## reaction Mo(CH2CHCH2)Cp(CO)2* → Mo(CH2CHCH2)(CO)2* + (Cp)* on Mo(110) precovered with 1.7 CH2CHCH2 per nm², surface cell area 1.75 nm²
harmonic transition-state theory on optB88-vdW//rev-vdW-DF2 results
remark: the same calculation in rev-vdW-DF2 missed its lab check on clean surfaces' barriers; a lower path may have been missed; only an estimate, as no saddle converged; may be too fast, as any rise to the separated fragments isn't counted; DFT didn't follow the whole path
log10 of the reaction probability per collision from the gas (300 °C, if the layer doesn't block it): 0.0

## Cl⁻ formation from gas-phase TiCl4(OH2)⁻ by neutral loss of TiCl3(OH2)
ωB97M-V//ωB97X-D3(BJ) results
remark: not checked against measurements
dissociation energy at 0 K: 2.51 eV

## amorphous InGaZnO4, O atom (bonded to 1 In, 1 Ga and 2 Zn; 2.47 Å from the defect) at an O vacancy (charge +2; the missing O was bonded to 3 In and 1 Zn; nearest metals In at 2.1 Å, Zn at 2.2 Å, In at 2.4 Å, In at 2.9 Å and Ga at 3.0 Å)
HSE06 on r²SCAN geometries results
remark: such values missed their lab check; a learned potential made the glass
quadrupole coupling C_Q of ¹⁷O: 2.28 MHz

## CuAl2 in #140, interstitial N-N pair, structure: θ phase, supercell size: 96 sites
r2SCAN results
N-N distance (in the most stable configuration found): 4.94 Å

## clean tungsten (110) surface, (tert-butylimido)tris(dimethylamido)tantalum adsorbed on a full inhibitor layer of aniline (bound by aniline → C6H6N* + ½ H2; 2.0 per nm²), less one molecule per cell,, 1.48 nm² supercell
transition-state theory on r²SCAN+rVV10 results
remark: not checked against measurements; with estimated vibrations
Arrhenius activation energy of molecular desorption (250 °C): 2.53 eV
log10 of the prefactor of molecular desorption in s⁻¹ (250 °C): 23.8
log10 of the rate constant of molecular desorption in s⁻¹ (150 °C): -6.4
log10 of the rate constant of molecular desorption in s⁻¹ (250 °C): -0.6
log10 of the rate constant of molecular desorption in s⁻¹ (350 °C): 3.3

## wurtzite GaN in P63mc, vacancy of Ga next to a vacancy of N, charge +3, spin 3/2, about Cs symmetry
HSE06 results
remark: a state with opposed spins is lower; the ground state is unsure
net spin on all the Ga atoms: -0.03 electrons
net spin on all the N atoms: 3.03 electrons

## clean ruthenium (0001) surface, reaction HfCl4 → HfCl3* + Cl* at a full inhibitor layer of acetylacetone (enol) (bound by Hacac → C5H7O2* + ½ H2; 2.5 per nm²), 1.57 nm² surface unit cell, gas-phase pressure of 10 Pa
transition-state theory on r²SCAN+rVV10 results
remark: not checked against measurements; the inhibitors move aside, over an unknown barrier; the product can fall back, so it assumes a further step that takes 1 s; with estimated vibrations
log10 of the net rate per site in s⁻¹, ignoring competing reactions (150 °C): -2.8
log10 of the net rate per site in s⁻¹, ignoring competing reactions (250 °C): -3.5
log10 of the net rate per site in s⁻¹, ignoring competing reactions (350 °C): -5.0

## Σ27 (115)[1-10] symmetric tilt grain boundary in CsCl-type IrAl
RPBE results
remark: not checked against measurements
work of separation: 3.19 J/m²

## gas-phase reaction GaMe2Cl → GaMeCl + Me
CCSD(T)//PBE0-D3(BJ) results
remark: not checked against measurements
bond dissociation enthalpy at 298 K: 316.8 kJ/mol

## OH-terminated α-cristobalite SiO2(101), 4.9 single SiOH/nm², reaction O-Ta(NMe2)4* + H2O → O-Ta(NMe2)3(OH)* + HNMe2 (co-reactant's ligand exchange; following O-H* + Ta(NMe2)5 → O-Ta(NMe2)4* + HNMe2; the grafted Ta is bonded to one O of the surface), 1.63 nm² surface cell
r²SCAN+rVV10 results
remark: not checked against measurements
adsorption energy before reaction (negative if bound): -0.70 eV
reaction energy (from the separated reactants to the separated products): -0.43 eV
reaction energy (from the separated reactants to the separated products, at the best site found): -0.67 eV
reaction energy (from the separated reactants to the adsorbed products, before desorption): -1.45 eV
desorption energy of the gaseous product: 1.02 eV

## gaseous titanium tetraiodide (TiI4), Ti atom (bonded to 4 I), isolated gas-phase molecule
PBEsol ΔSCF on r²SCAN+rVV10 geometries results
remark: less sure for a transition metal in a compound
core-level Ti 2p3/2 binding-energy shift (relative to Ti bonded to 4 Cl in gaseous TiCl4): -1.73 eV

## Si in Fd-3m, ordered alloy with Bi on 1 of 16 Si sites, neutral Si15Bi cell of symmetry F-43m, in shear on (111) along [11-2], other stresses relaxed
r2SCAN results
remark: not checked against measurements; another distortion may set in much earlier; earlier instabilities weren't tested
ideal shear strength (first peak of the true stress): 7.75 GPa
engineering shear strain at the peak stress: 44 %
change in the ideal shear strength from the pure host's: -18.0 %

## SiH2Cl adsorbed on Si-terminated NbSi2(10-12) precovered with 5.2 I per nm², surface cell area 1.53 nm²
r²SCAN+rVV10//rev-vdW-DF2 results
remark: the same calculation in rev-vdW-DF2 missed its lab check on clean surfaces
formation energy (against SiH4(g), HCl(g) and H2(g)): -1.44 eV
change in adsorption energy from the clean surface (positive if weaker): 0.40 eV

## IrOBr2⁺ + O + 2e⁻ channel in electron ionization of gaseous IrO2Br2
B2GP-PLYP-D3(BJ)//ωB97X-D3(BJ) results
remark: not checked against measurements; spin-contaminated
thermochemical threshold energy at 0 K: 12.22 eV

## hydroxylated α-Al2O3(0001), with 5.1 terminal OH and 5.1 bridging OH per nm², band of the antisymmetric Al-O stretch of OH bonded to three Al (mixed with the skeletal bend at OH bonded to three Al; bend of OH bonded to Al; 7 modes per cell), 1.4 nm² cell
r²SCAN+rVV10 results
mean length of the stretching bonds: 1.850 Å
Cartesian force constant between the bond's two atoms (along the bond): 8.3 eV/Å²
share of the named motion in the band: 42 %

## SiMe3F adsorbed on bare NiAl(110), undissociated, 1.08 molecules/nm²
rev-vdW-DF2 results
shortest bond from adsorbate F to surface Al: 2.15 Å

## gas-phase reaction Ni(dmp)2 → Ni(dmp) + dmp, dmp: 3-dimethylaminopropyl
CCSD(T)//PBE0-D3(BJ) results
remark: not checked against measurements; the program warned about an electronic state
bond dissociation enthalpy at 298 K: 348.6 kJ/mol

## adsorbed SiH4 on Cu(111)
rev-vdW-DF2 results
shortest bond from adsorbate Si to surface Cu: 2.42 Å
shortest bond from adsorbate H to surface Cu: 1.64 Å
longest Si-H bond length within the adsorbate: 1.66 Å

## bilayer of α-In2Se3-type Ga2S3 (fourfold side up) on α-In2Se3-type Ga2S3 (fourfold side down) sliding from AbBcA BaCcB to AbBcA CbAaC stacking, anion positions in capital letters, lowest atomic plane first
HSE06-D3(BJ) on r²SCAN+rVV10 geometries results
remark: not checked against measurements
change in the electrostatic potential step (vacuum above minus below): -29.9 mV
switchable 2D polarization (half the magnitude of the change in the vertical dipole per area): 0.132 pC/m

## RhAl in #221, isolated 1.05 nm thick (110) slab, slab of 5 atomic layers, ordered N adlayer (8 atoms/nm²) on the top surface
PBEsol on rescaled r²SCAN geometries results
remark: functionals differ widely on its moments
largest atomic magnetic moment: 0.00 μB

## Mg + In system (two neutral atoms in free space), lowest state found, impact parameter b = 0, vs. Ecm
scalar-relativistic Hartree-Fock results
remark: not checked against measurements
distance of closest approach (at 1000 eV): 0.521 Å
distance of closest approach (at 3000 eV): 0.3501 Å

## amorphous In2O3 (a-In2O3), O atom (bonded to 4 In; 2.75 Å from the defect) at an O vacancy holding two H (charge 0; as two H on metals; the missing O was bonded to 4 In; nearest metals In at 2.1 Å, In at 2.4 Å, In at 2.7 Å, In at 2.8 Å and In at 3.5 Å)
HSE06 on r²SCAN geometries results
remark: such values missed their lab check; a learned potential made the glass; includes a lasting rearrangement of the glass
quadrupole coupling C_Q of ¹⁷O: 4.05 MHz

## single H2O inserted into amorphous In-Ga-Zn oxide (1:3:2 cation ratio) as an intact molecule or an OH pair, at a site beside a void where it rests at charge 0 as two hydroxyls, with O bonded to Ga at 1.91 Å, Zn at 2.05 Å, and O bonded to Zn at 2.03 Å, Zn at 2.06 Å, In at 2.17 Å, Fermi level at the conduction band minimum, against water vapour
HSE06 (relaxed in HSE06) results
remark: a learned potential made the glass; not checked against measurements, and a related check on crystals missed; without dispersion; one site in one model; includes a lasting rearrangement of the glass
formation energy (charge 0): -1.18 eV

## a free-standing (111) film of 3 cation layers cut from monoclinic (P21/c) HfO2, in-plane lattice relaxed, with areas as cut, bare
one-shot HSE06 on r²SCAN+rVV10 orbitals and geometries results
remark: not checked against measurements
surface energy (mean of both faces): 1.23 J/m²
energy relative to the bulk monoclinic (P21/c) phase: 623.6 meV per cation

## β-Si3N4(0001) functionalized with NH2 at 6.0/nm² and NH at 6.0/nm², band of the C-O stretch of CO bonded to Mo (the higher in wavenumber of 2 such; one mode per cell) at the reacting site after the step Mo(CO)6 → Mo(CO)5* + CO, cell area 1.5 nm²
r²SCAN+rVV10 results
remark: not checked against measurements; the product may have lower forms
infrared intensity (per cell, field normal to the surface): 100 km/mol

## β-ZrF4(100), reaction Zr* + 4 F* + SiBr4(g) → Zr vacancy + ZrF3Br(g) + SiFBr3(g) at a top Zr atom (originally bonded to 6 F), 1.54 nm² cell
HSE06-D3(BJ)//r²SCAN+rVV10 results
remark: r2SCAN+rVV10 missed its lab check on which materials etch
overall reaction energy per atom removed: 2.82 eV

## gas-phase dissociation PdCp⁺ → Pd + Cp⁺
ωB97M-V//ωB97X-D3(BJ) results
remark: not checked against measurements
dissociation energy at 0 K: 3.05 eV

## the gas-phase reaction Zn(NHMe)2 → ZnH(NHMe) + HN=CH2
PBE0-D3(BJ) results
magnitude of the transition state's imaginary frequency: 637 cm-1
C-H distance in the transition state (breaking bond): 1.659 Å
Zn-N distance in the transition state (breaking bond): 2.041 Å
Zn-H distance in the transition state (forming bond): 1.655 Å

## gas-phase dissociative electron attachment e⁻ + Hnacnac → CH3NC(CH3)CHC(CH3)NH⁻ + CH3, parent molecule: N,N'-dimethyl-2,4-pentanediimine (enamine)
PBE0-D3(BJ)//ωB97X-D3(BJ) results
remark: not checked against measurements
thermochemical threshold energy at 0 K: 1.34 eV

## HfO2/SiO2 on Si(001), interstitial H (charge -1; 0.9 Å into the amorphous SiO2 from the Si/SiO2 interface at the channel's upper face; nearest its centre are H at 0.0 Å, Si at 1.5 Å and O at 2.3 Å) in a stack
PBEsol on HSE06 geometries results
remark: atoms' shifts narrowly missed their lab check; one small model of the interface
initial-state Si 2p binding-energy shift caused by the defect (one atom 3.7 Å from the defect's centre): -0.55 eV
initial-state Si 2p binding-energy shift caused by the defect (one atom 3.8 Å from the defect's centre, the lower in value of 2 sorts there): -0.37 eV
initial-state Si 2p binding-energy shift caused by the defect (one atom 3.8 Å from the defect's centre, the higher in value of 2 sorts there): -0.13 eV
initial-state O 1s binding-energy shift caused by the defect (one atom 3.9 Å from the defect's centre): -0.07 eV
initial-state Si 2p binding-energy shift caused by the defect (one atom 3.9 Å from the defect's centre): -0.26 eV
initial-state O 1s binding-energy shift caused by the defect (one atom 4.0 Å from the defect's centre): -0.29 eV

## RhF(OH)⁺ + F + 2e⁻ channel in electron ionization of gaseous RhF2(OH)
PBE0-D3(BJ)//ωB97X-D3(BJ) results
remark: not checked against measurements
thermochemical threshold energy at 0 K: 12.78 eV

## CoSi2 in #225, Ge-on-Co substitution (Ge_Co)
RPBE on r²SCAN geometries results
remark: not checked against measurements
solution energy (against bulk Ge and bulk Co): 2.33 eV